[DFT-PBEsol] Co4Pt5 (space group I4/mmm), Au substituting for Pt (next to 8 Co and 4 Pt), 1 in 15: N(E) within ~0.4 eV of E_F = 1.027 states/eV per atom, spin polarisation in the vicinity of the Fermi level = -43.71 %, max. atomic spin moment m_s = 1.933 μ_B
[r²SCAN+D3(BJ)] CaMg6Cu6 (space group C2/m): N(E) within ~0.4 eV of E_F = 0.391 states/eV per atom